Crystal  System  Theory  Result
the reactant complex of the gas-phase protolysis TaH2Cp2(OH) + H2O → TaHCp2(OH)2 + H2  singlet  ωB97X-D3(BJ)  Ta-H distance (bond that the reaction breaks) 1.77 Å; Ta-H Mayer bond order (bond that the reaction breaks) 0.94; H-O distance (bond that the reaction breaks) 0.99 Å; H-O Mayer bond order (bond that the reaction breaks) 0.96; Ta-O distance (bond that the reaction forms) 3.72 Å; Ta-O Mayer bond order (bond that the reaction forms) 0.05
transition state of the gas-phase protolysis TaH3Cp2 + CH3CH2OH → TaH2(CH3CH2O)Cp2 + H2  on the singlet potential energy surface  ωB97X-D3(BJ)  Ta-H distance (breaking bond) 2.12 Å; Ta-H Mayer bond order (breaking bond) 0.41; H-O distance (breaking bond) 1.34 Å; H-O Mayer bond order (breaking bond) 0.26; Ta-O distance (forming bond) 2.30 Å; Ta-O Mayer bond order (forming bond) 0.48
the gas-phase protolysis TaH(CH3O)4 + H2 → TaH2(CH3O)3 + CH3OH  -  ωB97X-D3(BJ)  Ta-H distance (new bond in the first product) 1.79 Å; Ta-H Mayer bond order (new bond in the first product) 0.98; Hirshfeld charge on the Ta in the first product 0.70 e; H-O distance (new bond in the second product) 0.96 Å; H-O Mayer bond order (new bond in the second product) 0.98
transition state of the gas-phase protolysis TaHCp2(OH)2 + H2O → TaCp2(OH)3 + H2  on the singlet potential energy surface  ωB97X-D3(BJ)  Ta-H distance (breaking bond) 2.02 Å; Ta-H Mayer bond order (breaking bond) 0.44; H-O distance (breaking bond) 1.30 Å; H-O Mayer bond order (breaking bond) 0.34; Ta-O distance (forming bond) 2.20 Å; Ta-O Mayer bond order (forming bond) 0.56